First-principles data

| formula | symmetry | case | functional | remark | result |
|---|---|---|---|---|---|
| LaAg₂GeSi | I4mm | +2.4% isotropic strain within the (001) plane | r²SCAN | - | lowest zone-centre optic mode frequency (negative when imaginary) 62.31 cm-1 |
| ScTaN₂O | Pmc2₁ | - | PBEsol | - | lowest zone-centre optic mode frequency (negative when imaginary) 80.24 cm-1; ⟨ε∞⟩ 8.933; long-wavelength refractive index n∞ averaged over polarisation directions 2.989 |
| BiTeF | P3m1 | - | SevenNet-0+D3(BJ) (machine-learned potential) | doubtful: it relaxed to a cell whose proportions differ from the given one's by over 8% | lowest zone-centre optic mode frequency (negative when imaginary) 80.83 cm-1 |
| LaPd₄Zn | Cmmm | -4.5% isotropic strain within the (100) plane | HISS | - | lowest zone-centre optic mode frequency (negative when imaginary) 46.99 cm-1 |
| Cu₂NiSiO₄ | P2/m | -0.8% uniaxial deformation along [001] | r²SCAN | - | lowest zone-centre optic mode frequency (negative when imaginary) 89.07 cm-1 |
| YIn₂ScO₆ | P1 | - | SevenNet-0 (machine-learned potential) | - | lowest zone-centre optic mode frequency (negative when imaginary) 90.67 cm-1 |
| NaDyS2 | R-3m | -1% biaxial strain in the (11-20) plane | PBEsol | - | lowest zone-centre optic mode frequency (negative when imaginary) 124.9 cm-1 |
| MnNi3S4 | P-43m | -0.75% biaxial strain in the (110) plane | PET-OMat-S (machine-learned potential) | - | lowest zone-centre optic mode frequency (negative when imaginary) 109.7 cm-1 |
| Mn₂CoIn | F-43m | -1.5% isotropic strain within the (111) plane | r²SCAN | not the ground state | lowest zone-centre optic mode frequency (negative when imaginary) 141.8 cm-1 |
| ZrSn₂Te₆ | P-31m | - | LDA | - | lowest zone-centre optic mode frequency (negative when imaginary) 21.02 cm-1 |
| Mn₅Si | Cmmm | - | PET-OMat-S (machine-learned potential) | - | lowest zone-centre optic mode frequency (negative when imaginary) 153.9 cm-1 |
| CaRhNiSi2 | I-4m2 | +2.4% uniaxial strain along [110] | HSE06 | - | lowest zone-centre optic mode frequency (negative when imaginary) 172.4 cm-1 |
| cinnabar-type mercuric selenide | - | +1.5% isotropic strain within the (11-20) plane | LDA | - | lowest zone-centre optic mode frequency (negative when imaginary) 26.13 cm-1 |
| Ca₂Mg₃Pd₂ | C2/m | - | PET-OMat-S (machine-learned potential) | - | lowest zone-centre optic mode frequency (negative when imaginary) 70.95 cm-1 |
| Sr₆AsN | C2/m | -3% uniaxial deformation along [100] | PBEsol | - | lowest zone-centre optic mode frequency (negative when imaginary) 50.25 cm-1 |
| Na₂TiCrS₄ | P2/m | - | r²SCAN | - | lowest zone-centre optic mode frequency (negative when imaginary) 124.2 cm-1 |